First-principles data

Formula & Space group & System & Method & Remark & Result \\
\hline
diamond (carbon) & - & Mn on a lattice site, net spin moment: 2 μB for charge +1, 1 μB for charge 0 & HISS & such values missed their lab check & full width at half maximum of the emission band at 0 K for electron capture at charge +1 0.19 eV; emission linewidth at 0 K for hole capture by the 0 charge state 0.19 eV \\
Si$_{3}$N$_{4}$ on polar Al$_{0.25}$Ga$_{0.75}$N surfaces & - & N vacancy (charge +1; 5.3 Å into the amorphous Si3N4 from the interface at the N face (000-1) of Al0.25Ga0.75N; nearest its centre are Si at 1.4 Å, Si at 1.8 Å and N at 2.2 Å) in a stack & PBEsol on HSE06 geometries & atoms' shifts narrowly missed their lab check; one small model of the interface; includes a wider rearrangement of the stack & initial-state shift in the 2p binding energy of one silicon atom caused by the defect centered 1.4 Å away 0.06 eV; initial-state shift in the 2p binding energy of one silicon atom caused by the defect centered 1.8 Å away -0.48 eV; initial-state shift in the 1s binding energy of one nitrogen atom caused by the defect centered 2.2 Å away 0.23 eV; defect-induced initial-state N 1s binding-energy shift for one atom 2.7 Å from the defect center (lower-valued of 2 site types at that distance) -0.27 eV; defect-induced N 1s core-level binding energy shift (initial-state approximation, single atom at 2.7 Å from the defect centre, higher-valued of 2 groups there) 0.24 eV; initial-state shift in the 2p binding energy of one silicon atom caused by the defect centered 2.7 Å away -0.36 eV \\
gaseous Mg(OH)(dmap) & - & name: (1-dimethylamino-2-propoxo)(hydroxo)magnesium & ωB97M-V//ωB97X-D3(BJ) & not checked against measurements; the ion is at best metastable & vertical detachment energy (VDE) of the anion 0.39 eV \\
cubic RuTi & Pm$\bar{3}$m, no. 221 & C interstitial, lowest-energy site, C coordinated by 2 Ru and 4 Ti, C from CH$_{4}$ with H$_{2}$ as by-product & r2SCAN+rVV10 on rescaled r2SCAN geometries & not checked against measurements & E$_{sol}$ (no ZPE) 2.74 eV; impurity solution energy after r2SCAN zero-point correction 2.19 eV \\
gas-phase protolysis Pt(CH3)2(cod) + HBr → Pt(CH3)(cod)Br + CH4 & - & cod: 1,5-cyclooctadiene & transition-state theory with Eckart tunneling on PW6B95-D3(BJ)//ωB97X-D3(BJ) & the same calculation in ωB97M-V missed its lab check on rates & log10(k$_{∞}$/cm³ molecule⁻¹ s⁻¹) at 100 °C -17.6; log10(k$_{∞}$/cm³ molecule⁻¹ s⁻¹) at 200 °C -16.8; log10(k$_{∞}$/cm³ molecule⁻¹ s⁻¹) at 300 °C -16.3; log10(k$_{∞}$/cm³ molecule⁻¹ s⁻¹) at 400 °C -15.9 \\
the gas-phase ligand exchange Nb((CH3)3CN)(N(CH3)2)3 + Al(CH3)2Cl → Nb((CH3)3CN)(N(CH3)2)2Cl + Al(N(CH3)2)(CH3)2 & - & - & ωB97X-D3(BJ) & - & length of the newly formed Nb–Cl bond in the first product 2.36 Å; Mayer bond order of the new Nb-Cl bond in the first product 0.91; Hirshfeld atomic charge of niobium in product 1 0.74 e; interatomic distance R(Al-N) of the newly created bond in the second product 1.78 Å; Mayer bond order between the newly bonded Al and N atoms in the second product 1.14; Hirshfeld charge of the aluminum atom in the second product 0.57 e \\
4H-SiC & P63mc & Nb on Si's site, 4H polytype, charge 0, spin 1/2, on the quasi-cubic site of Si, about C1 symmetry, nucleus: Si with 4 C at 1.86 to 1.90 Å, 3.22 Å from the atom with the most spin & HSE06 & not fully relaxed; the isotropic part lacks core polarization & isotropic HFCC of ²⁹Si -36.9 MHz; axial component b of the ²⁹Si hyperfine tensor (A∥ = a + 2b) -1.64 MHz \\
N$_{2}$O on the GaN(0001) surface with 3/4 ML OH and 1/4 ML H$_{2}$O on the top Ga atoms & - & undissociated, 0.95 molecules/nm² & RPBE-D3//r2SCAN+rVV10 & not checked against measurements; the slab has an unscreened polarization field; the surface is metastable, as it has a lower form & adsorption energy, defined as E(adsorbate/surface) − E(surface) − E(free adsorbate) -0.20 eV \\
clean Ge(111)-2×2 with adatoms & - & reaction Sb(CH3)3(g) → Sb(CH3)2* + CH3* (dissociative adsorption; Sb(CH3)2 goes to the Ge adatom and CH3 to the Ge rest atom) at an adatom and the nearest rest atom (bare Ge and bare Ge), 1.66 nm² cell & transition-state theory on HSE06-D3(BJ)//r2SCAN+rVV10 & r2SCAN+rVV10 missed its lab check on barriers; a higher saddle may lie on the way; a spin crossing wasn't calculated; its electronic state is in doubt & common logarithm of the rate constant in s⁻¹ for the adsorbed reactant to cross the barrier at 300 °C -0.9; common logarithm of the rate constant in s⁻¹ for the adsorbed reactant to cross the barrier at 400 °C 1.1; common logarithm of the rate constant in s⁻¹ for the adsorbed reactant to cross the barrier at 500 °C 2.7 \\
clean Ti(0001) & - & O atom (in C5HF4O2; bonded to C, and to 3 Ti of the surface; one of 2 alike) of reacted hexafluoroacetylacetone (enol) (split into C5HF4O2 (on Ti), 2 × F (on Ti) and H (on Ti)), adsorbed at a surface density of 0.84 × 10¹⁴ per cm² & RPBE ΔSCF on r2SCAN+rVV10 geometries & not checked against measurements; other products may be lower & core-level O 1s binding-energy shift (relative to O bonded to C in gaseous Hhfac, after adding the adsorbate-free surface's work function) -1.77 eV \\
the reaction SiHCl3* → SiHCl2* + Cl* on Ru/Si-terminated CsCl-type RuSi(110) precovered with 12.3 O per nm² & - & 0.97 nm² cell & r2SCAN+rVV10//rev-vdW-DF2 & the same calculation in rev-vdW-DF2 missed its lab check on clean surfaces' barriers; the surface itself rearranges; the layer rearranges into a lower form than its reference; the layer has a lower arrangement that the search missed; the barrier may be too high, as the path starts above the reactants' lowest state; counts from the reactant's rearranged layer; the top may be too high, as its layer is in a higher form than the reactant's; the search may have missed a lower arrangement of the layer; may include a further rebuilding of the surface & activation barrier relative to the adsorbed reactant 3.15 eV \\
clean GaAs(110) & - & surface As atom (bonded to 3 Ga, and to B of the adsorbate; 0.2 Å below the adsorbate-free surface's top heavy atom) beside intact adsorbed BF3, adsorbed at a surface density of 0.74 × 10¹⁴ per cm² & PBEsol ΔSCF on r2SCAN+rVV10 geometries & its lab check passed, but had no case like this; its calibration, in a metal, may not carry over & As 3d5/2 binding energy (referenced to the vacuum level of the adsorbate-free surface, calibrated to one measured line) 45.88 eV \\
hydroxylated monoclinic ZrO$_{2}$($\bar{1}$11), with 4.5 bridging OH per nm² & - & reaction O-Zr(OMe)3* + H2O → O-Zr(OH)(OMe)2* + MeOH (co-reactant's ligand exchange; following O-H* + Zr(OMe)4 → O-Zr(OMe)3* + MeOH; the grafted Zr is bonded to two O of the surface), lateral cell size 1.33 nm² & r2SCAN+rVV10 & - & ΔZPE (adsorbed reactants → transition state) -0.11 eV; zero-point correction to E$_{TS}$ − E(separated reactants) -0.01 eV; ZPE(adsorbed pre-reaction complex) − ZPE(separated reactants) 0.10 eV; zero-point contribution to the reaction energy, with reactants and products each at infinite separation 0.04 eV \\
orthorhombic HfO$_{2}$ (hafnium dioxide) & Pca2$_{1}$, no. 29 & Sr–N defect pair (Sr$_{Hf}$–N$_{O}$), q = 0, S = 1/2, 3-fold coordinated O site with a mean Hf–O distance of 2.10 Å, approximate C1 symmetry & PBEsol on HSE06 geometries & the electron may be partly the host's own & total hafnium spin population 0.02 electrons; total nitrogen spin population 0.67 electrons; total oxygen spin population 0.31 electrons; total strontium spin population 0.00 electrons \\
amorphous InGaZnO_x (In/Ga/Zn molar ratio 1/2/1) & - & Ga atom (bonded to 4 O at 1.79 to 1.92 Å), pristine, quenched model 5 & HSE06 on r2SCAN geometries & such values missed their lab check; a learned potential made the glass & ⁷¹Ga quadrupolar coupling constant C_Q -21.1 MHz \\
alpha-quartz silicon dioxide & - & N–Hf defect pair (N$_{O}$–Hf$_{Si}$), charge +2, spin 1/2, about C1 symmetry, nucleus: O with 1 N at 1.32 Å and 1 Si at 1.74 Å, 1.32 Å from the atom with the most spin & HSE06 & - & smallest-magnitude principal value of the ¹⁷O hyperfine tensor 17.7 MHz; principal component of A(¹⁷O) with the second-largest magnitude 21.2 MHz; ¹⁷O principal hyperfine coupling constant (largest in magnitude) -139 MHz; A$_{iso}$^core(¹⁷O) 42.5 MHz \\
gaseous Nb(SiMe3)F4⁻ & - & doublet, anion of: tetrafluoro(trimethylsilyl)niobium & ωB97X-D3(BJ) & - & stockholder (Hirshfeld) charge on Nb 0.65 e; sum of Hirshfeld atomic charges over the trimethylsilyl ligand -0.26 e; least positive fluorine partial atomic charge (Hirshfeld) -0.39 e; maximum Hirshfeld atomic charge q$_{max}$(F) -0.31 e; Hirshfeld N$_{α}$ − N$_{β}$ for the Nb atom 0.81; Hirshfeld spin density on the TMS ligand 0.05 \\
a Ge vacancy near the interface of Al2O3 on Ge(001) & - & 3.3 Å into the Ge from interface 1, the upper (001) face of Ge against Al2O3, at a site bonded to 4 Ge, Fermi level at the VBM of Ge, against Ge & HSE06 & one site in one model; includes a wider rearrangement of the stack; its rebonding leaves an atom further out short of a bond; not converged with the cell's size; not checked against measurements & formation energy for a defect charge of 0 1.83 eV \\
Ti atom inserted into amorphous LaAlO$_{3}$ & - & total charge +4, sample mean over the set of cells & r2SCAN+rVV10 on r2SCAN geometries & not checked against measurements; a learned potential made the glass; a lower path may be missing & overall barrier to travel 10 Å from the most stable position 4.14 eV \\
hydroxylated (0001) surface of wurtzite ZnO with 5.6 bridging OH groups per nm² & - & surface Zn atom (bonded to 3 O, and to O of the adsorbate; 1.2 Å below the adsorbate-free surface's top heavy atom) beside the adsorbed product of the step O-H* + AlMe2(OiPr) → O-AlMe(OiPr)* + CH4, adsorbed at a surface density of 0.92 × 10¹⁴ per cm² & r2SCAN ΔSCF on r2SCAN+rVV10 geometries & its lab check passed, but had no case like this; the slab has an unscreened polarization field; the slab's own field lowers the top's lines by roughly 0.2 eV against the substrate's; its calibration, in a metal, may not carry over; the product may have lower forms & Zn 2p3/2 binding energy (referenced to the vacuum level of the adsorbate-free surface, calibrated to one measured line) 1024.52 eV \\
clean Ta(110) & - & C atom (in CH3; bonded to 3 H, and to 3 Ta of the surface) of reacted AlMe3 (split into C2H5Al (on Ta), H (on Ta) and CH3 (on Ta)), adsorbed at a surface density of 0.81 × 10¹⁴ per cm² & PBEsol ΔSCF on r2SCAN+rVV10 geometries & its lab check passed, but had no case like this; other products may be lower & C 1s core-level binding energy relative to E$_{F}$ (calibrated against one experimental peak) 284.23 eV \\
unpassivated clean GaSb(110) surface & - & reaction Te(C2H5)2(g) → TeC2H5* + C2H5* (dissociative adsorption; TeC2H5 goes to the Sb atom and C2H5 to the Ga atom) at two bonded surface atoms (bare Ga and bare Sb), lateral cell area of 1.58 nm² & HSE06-D3(BJ)//r2SCAN+rVV10 & not checked against measurements & adsorption energy before reaction (negative if bound) -1.64 eV; energy of reaction, from isolated reactants to product -0.96 eV; best-site reaction energy, separated reactants to product (best of the sites found) -1.83 eV \\
clean In$_{0.5}$Ga$_{0.5}$As(110) & - & surface Ga atom (bonded to 3 As, and to N of the adsorbate; 0.5 Å below the adsorbate-free surface's top heavy atom) beside intact adsorbed pyridine, adsorbed at a surface density of 0.69 × 10¹⁴ per cm² & r2SCAN ΔSCF on r2SCAN+rVV10 geometries & its lab check passed, but had no case like this; the alloy is an ordered stand-in & Ga 2p3/2 chemical shift referenced to the substrate's own Ga 2p3/2 line 0.04 eV; Ga 2p3/2 core-level shift excluding final-state screening, relative to the same line of the substrate -0.22 eV; Ga 2p3/2 final-state shift vs. the substrate line 0.26 eV \\
SiH$_{2}$Cl$_{2}$* → SiH$_{2}$Cl* + Cl* on Br-precovered, Si-terminated TaSi$_{2}$(10$\bar{1}$2) (7.9 Br/nm²) & - & lateral cell area: 1.53 nm² & harmonic transition-state theory on rev-vdW-DF2 & this method missed its lab check on clean surfaces' barriers; the surface itself rearranges; the layer rearranges into a lower form than its reference; the layer rearranges into a higher form than its reference, and a lower one may exist; an adsorbed state may be short-lived; the layer has a lower arrangement that the search missed; may include a further rebuilding of the surface; only an estimate, as no saddle converged & log10 of the reverse reaction rate per site in s⁻¹ at unit coverages and 300 °C 0.3 \\